Q: What does DFT-LDA give for the (010) surface of CoNiCu4 in Cm (3.7 Å film)?
A: The magnetic moment per atom is 0.36 μB per atom.

Q: What does AM05 give for the (11-20) surface of AuCrTe2 in R-3m (3.9 Å film)?
A: The magnetic moment per atom is 0.75 μB per atom.

Task: estimate the DFT (PBEsol) result for the (100) surface of Cu2InFeSe4 in I-42m (14.1 Å film).
Answer: magnetic moment per atom 0.43 μB per atom

Task: estimate the DFT (PBEsol) result for Sc4NbCo5 in P4/mmm.
Answer: magnetic moment per atom 0.18 μB per atom